Crystal, System, Functional, Remark, Result
bare Cu(111), "bis(2,4-dimethylpentadienyl)ruthenium adsorbed on a full inhibitor layer of butanethiol (bound by BuSH → C4H9S* + ½ H2; 6.1 per nm²), less one molecule per cell,, 1.48 nm² cell", transition-state theory on r²SCAN+rVV10, not checked against measurements; with estimated vibrations, log10 k_des (k_des in s⁻¹) for desorption of the intact molecule at 150 °C 12.8
amorphous SiO2 with 4.1 OH per nm², "bis(1-dimethylamino-2-propoxo)copper adsorbed on a full inhibitor layer of (dimethylamino)trimethylsilane (bound by SiMe3(NMe2) + H* → SiC3H9* + C2H7N; 2.8 per nm²), 1.45 nm² cell", transition-state theory on optB88-vdW//r²SCAN+rVV10, not checked against measurements; crowded by its periodic images; one patch of a glass that a learned potential made; the slab has a lower form; with estimated vibrations, log10 k_des (k_des in s⁻¹) for desorption of the intact molecule at 150 °C 8.4; log10 k_des (k_des in s⁻¹) for desorption of the intact molecule at 250 °C 10.4; log10 k_des (k_des in s⁻¹) for desorption of the intact molecule at 350 °C 11.8